Simulation summary

diamond cubic Si in Fd-3m, no. 227, complex of an Ag substitutional and H in an interstitial position, charge 0, spin 1, about C3v symmetry, nucleus: Si with 4 Si at 2.33 to 2.36 Å, 2.33 Å from the atom with the most spin, mean of 6 alike by HSE06 (remark: not fully relaxed; the isotropic part lacks core polarization) → ²⁹Si isotropic hf coupling (Axx + Ayy + Azz)/3 -0.91 MHz, A_dip(²⁹Si) (A∥ = A_iso + 2A_dip) -1.50 MHz
4H-SiC in P6_3mc, no. 186, complex of a B atom occupying a C lattice site and a S atom occupying a C lattice site, 4H polytype, charge 0, spin 1/2, on the hexagonal site of C and the quasi-cubic site of C, about C1 symmetry, nucleus: Si with 4 C at 1.88 to 1.89 Å, 2.72 Å from the atom with the most spin by PBEsol on HSE06 geometries (remark: probably depends on the cell's size; rough, as it's sensitive to the k-mesh; the isotropic part lacks core polarization) → ²⁹Si isotropic hf coupling (Axx + Ayy + Azz)/3 -33.6 MHz, A_dip(²⁹Si) (A∥ = A_iso + 2A_dip) -1.64 MHz